rev-vdW-DF2 gives SiH3* on Ni/Si-terminated NiSi(111) with 1.9 EtCp/nm² (1.54 nm² surface supercell) a shortest Si-Si bond length at the adsorbate/surface interface of 2.35 Å and a Si–H bond length in the adsorbate of 1.50 Å.

rev-vdW-DF2 predicts that SiF2* on Si-terminated HfSi(210) (cell axes b < c < a) has a shortest Si-Si bond length at the adsorbate/surface interface of 2.54 Å, a closest Si(ads)–Hf(surf) contact of 2.60 Å, a closest F(ads)–Hf(surf) contact of 2.26 Å and a maximum F–Si bond distance in the adsorbate of 1.76 Å.

rev-vdW-DF2 predicts that SiH2CH3/Si-covered δ-Ni2Si(100) (b < a < c, Ni-terminated, 13.4 Si/nm²) (1.05 nm² surface supercell) (remark: the surface itself rearranges) has a shortest Si-Si bond length at the adsorbate/surface interface of 2.36 Å, a C–H bond length in the adsorbate of 1.10 Å, a C–Si bond length in the adsorbate of 1.89 Å and a Si–H bond length in the adsorbate of 1.50 Å.

rev-vdW-DF2 predicts that SiH3SiH2(ads) on TiSi2(111) (C54 phase, Si-terminated, precovered with C6H6 at 1.7 × 10¹⁴ cm⁻²) (1.82 nm² surface supercell) has a shortest Si-Si bond length at the adsorbate/surface interface of 2.36 Å, a closest Si(ads)–Ti(surf) contact of 2.84 Å, a closest H(ads)–Ti(surf) contact of 2.14 Å, a maximum Si–H bond distance in the adsorbate of 1.55 Å and a Si–Si bond length in the adsorbate of 2.35 Å.

rev-vdW-DF2 predicts that SiH3SiHSiH3/(CH3)3CN-covered tetragonal MoSi2(112) (Si-terminated, 2.4 (CH3)3CN/nm²) (1.65 nm² surface supercell) (remark: the layer rearranges into a higher form than its reference, and a lower one may exist) has a shortest Si-Si bond length at the adsorbate/surface interface of 2.38 Å, a maximum Si–H bond distance in the adsorbate of 1.50 Å and a Si–Si bond length in the adsorbate of 2.36 Å.

rev-vdW-DF2 gives SiH2I on the Si-terminated tetragonal WSi2(112) surface at an initial Br coverage of 6.4 atoms/nm² (1.24 nm² surface supercell) (remark: the surface itself rearranges; the layer rearranges into a higher form than its reference, and a lower one may exist; the layer has a lower arrangement that the search missed) a shortest Si-Si bond length at the adsorbate/surface interface of 2.38 Å, a maximum Si–H bond distance in the adsorbate of 1.50 Å and a Si–I bond length in the adsorbate of 2.50 Å.